Calculated properties

Al2SrSe2S2 (space group #66) | r²SCAN+rVV10 | energy separation between the two highest valence bands 0.14 eV
C7H4CdN4O3 (space group P21/c) | r²SCAN+rVV10 | energy separation between the two highest valence bands 0.00 eV